{"compound": "gas-phase reaction Ru(dmae)2 → Ru(dmae) + dmae", "system": "dmae: 2-dimethylaminoethoxo", "method": "a collision-limit estimate on ωB97M-V//PBE0-D3(BJ)", "remark": "not checked against measurements; a ground state's spin is unsure", "upper-bound log10 k(p→∞) at 200 °C, with k in s⁻¹": -33.8, "upper-bound log10 k(p→∞) at 300 °C, with k in s⁻¹": -24.1, "upper-bound log10 k(p→∞) at 400 °C, with k in s⁻¹": -17.3}
{"compound": "the gas-phase reaction AlMeCl2(thf) → AlMeCl2 + THF", "system": "thf: tetrahydrofuran", "method": "a collision-limit estimate on ωB97M-V//PBE0-D3(BJ)", "remark": "not checked against measurements", "upper-bound log10 k(p→∞) at 200 °C, with k in s⁻¹": 4.1, "upper-bound log10 k(p→∞) at 300 °C, with k in s⁻¹": 6.6, "upper-bound log10 k(p→∞) at 400 °C, with k in s⁻¹": 8.4}
{"compound": "gas-phase reaction Hf(MeCp)Et3 → Hf(MeCp)Et2 + Et", "method": "a collision-limit estimate on r2SCAN-D4//PBE0-D3(BJ)", "remark": "not checked against measurements", "upper-bound log10 k(p→∞) at 200 °C, with k in s⁻¹": -10.7, "upper-bound log10 k(p→∞) at 300 °C, with k in s⁻¹": -5.4, "upper-bound log10 k(p→∞) at 400 °C, with k in s⁻¹": -1.6}
{"compound": "gas-phase reaction GeCl3(O2CH) → GeCl3 + O2CH", "method": "a collision-limit estimate on r2SCAN-D4//PBE0-D3(BJ)", "remark": "not checked against measurements", "upper-bound log10 k(p→∞) at 200 °C, with k in s⁻¹": -16.1, "upper-bound log10 k(p→∞) at 300 °C, with k in s⁻¹": -10.0, "upper-bound log10 k(p→∞) at 400 °C, with k in s⁻¹": -5.6}
{"compound": "gas-phase reaction SiH3(StBu) → SiH3 + StBu", "method": "a collision-limit estimate on PBE0-D3(BJ)", "remark": "not checked against measurements", "upper-bound log10 k(p→∞) at 200 °C, with k in s⁻¹": -19.7, "upper-bound log10 k(p→∞) at 300 °C, with k in s⁻¹": -13.0, "upper-bound log10 k(p→∞) at 400 °C, with k in s⁻¹": -8.4}
{"compound": "the gas-phase reaction Ti(NMe2)3(SH) → Ti(NMe2)3 + SH", "method": "a collision-limit estimate on CCSD(T)//PBE0-D3(BJ)", "remark": "not checked against measurements", "upper-bound log10 k(p→∞) at 200 °C, with k in s⁻¹": -23.2, "upper-bound log10 k(p→∞) at 300 °C, with k in s⁻¹": -16.2, "upper-bound log10 k(p→∞) at 400 °C, with k in s⁻¹": -11.2}
{"compound": "gas-phase reaction ZnHCl → ZnH + Cl", "method": "a collision-limit estimate on ωB97M-V//PBE0-D3(BJ)", "remark": "not checked against measurements", "upper-bound log10 k(p→∞) at 200 °C, with k in s⁻¹": -33.9, "upper-bound log10 k(p→∞) at 300 °C, with k in s⁻¹": -25.2, "upper-bound log10 k(p→∞) at 400 °C, with k in s⁻¹": -19.0}
{"compound": "gas-phase reaction Pt(CO)4 → Pt(CO)3 + CO", "method": "a collision-limit estimate on CCSD(T)//PBE0-D3(BJ)", "remark": "not checked against measurements; at the collision or kT/h limit", "upper-bound log10 k(p→∞) at 200 °C, with k in s⁻¹": 13.0, "upper-bound log10 k(p→∞) at 300 °C, with k in s⁻¹": 13.1, "upper-bound log10 k(p→∞) at 400 °C, with k in s⁻¹": 13.1}
{"compound": "gas-phase reaction PH2(NH2) → PH2 + NH2", "method": "a collision-limit estimate on ωB97M(2)//PBE0-D3(BJ)", "remark": "not checked against measurements", "upper-bound log10 k(p→∞) at 200 °C, with k in s⁻¹": -18.0, "upper-bound log10 k(p→∞) at 300 °C, with k in s⁻¹": -11.8, "upper-bound log10 k(p→∞) at 400 °C, with k in s⁻¹": -7.4}
{"compound": "gas-phase reaction PH2(SH) → PH2 + SH", "method": "a collision-limit estimate on CCSD(T)//PBE0-D3(BJ)", "remark": "not checked against measurements", "upper-bound log10 k(p→∞) at 200 °C, with k in s⁻¹": -12.4, "upper-bound log10 k(p→∞) at 300 °C, with k in s⁻¹": -7.2, "upper-bound log10 k(p→∞) at 400 °C, with k in s⁻¹": -3.6}
{"compound": "gas-phase reaction PEt → P + Et", "method": "a collision-limit estimate on PBE0-D3(BJ)", "remark": "not checked against measurements", "upper-bound log10 k(p→∞) at 200 °C, with k in s⁻¹": -12.1, "upper-bound log10 k(p→∞) at 300 °C, with k in s⁻¹": -7.1, "upper-bound log10 k(p→∞) at 400 °C, with k in s⁻¹": -3.5}
{"compound": "gas-phase reaction Mg(iPr-amd)2 → Mg(iPr-amd) + iPr-amd", "system": "iPr-amd: N,N'-diisopropylacetamidinato", "method": "a collision-limit estimate on PBE0-D3(BJ)", "remark": "not checked against measurements", "upper-bound log10 k(p→∞) at 200 °C, with k in s⁻¹": -25.9, "upper-bound log10 k(p→∞) at 300 °C, with k in s⁻¹": -17.6, "upper-bound log10 k(p→∞) at 400 °C, with k in s⁻¹": -11.8}
{"compound": "gas-phase reaction Hf(MeCp)H3 → Hf(MeCp)H2 + H", "method": "a collision-limit estimate on ωB97M(2)//PBE0-D3(BJ)", "remark": "not checked against measurements", "upper-bound log10 k(p→∞) at 200 °C, with k in s⁻¹": -19.4, "upper-bound log10 k(p→∞) at 300 °C, with k in s⁻¹": -13.0, "upper-bound log10 k(p→∞) at 400 °C, with k in s⁻¹": -8.4}
{"compound": "gas-phase reaction ZnFCl → ZnCl + F", "method": "a collision-limit estimate on r2SCAN-D4//PBE0-D3(BJ)", "remark": "not checked against measurements", "upper-bound log10 k(p→∞) at 200 °C, with k in s⁻¹": -38.0, "upper-bound log10 k(p→∞) at 300 °C, with k in s⁻¹": -28.4, "upper-bound log10 k(p→∞) at 400 °C, with k in s⁻¹": -21.7}
{"compound": "gas-phase reaction ZrCp2(OMe)2 → ZrCp2(OMe) + OMe", "method": "a collision-limit estimate on r2SCAN-D4//PBE0-D3(BJ)", "remark": "not checked against measurements", "upper-bound log10 k(p→∞) at 200 °C, with k in s⁻¹": -22.2, "upper-bound log10 k(p→∞) at 300 °C, with k in s⁻¹": -15.0, "upper-bound log10 k(p→∞) at 400 °C, with k in s⁻¹": -10.0}
{"compound": "the gas-phase reaction Cr(CO)5(N2) → Cr(CO)4(N2) + CO", "method": "a collision-limit estimate on PBE0-D3(BJ)", "remark": "not checked against measurements", "upper-bound log10 k(p→∞) at 200 °C, with k in s⁻¹": -0.3, "upper-bound log10 k(p→∞) at 300 °C, with k in s⁻¹": 3.0, "upper-bound log10 k(p→∞) at 400 °C, with k in s⁻¹": 5.4}